DFT results

According to r²SCAN+rVV10 shifted to the HSE06 gap, monoclinic Dy(OH)2Cl in P21/m has a refractive index at 589 nm (nearly perpendicular to the bc plane) of 1.80, a refractive index at 589 nm (along b) of 1.85 and a refractive index at 589 nm (at 5° from c) of 1.86.
At the r²SCAN shifted to the HSE06 gap level, trigonal CsKCeF6 in P-31c shows a refractive index at 589 nm (across c) of 1.44 and a refractive index at 589 nm (along c) of 1.41.
At the r²SCAN shifted to the HSE06 gap level, tetragonal Cu2HgSiS4 in I-42m shows a refractive index at 589 nm (across c) of 3.07 and a refractive index at 589 nm (along c) of 2.85.
According to r²SCAN shifted to the HSE06 gap, RhSF in P21/c has a refractive index at 589 nm (at 4° from a) of 3.62, a refractive index at 589 nm (along b) of 4.30 and a refractive index at 589 nm (nearly perpendicular to the ab plane) of 4.59.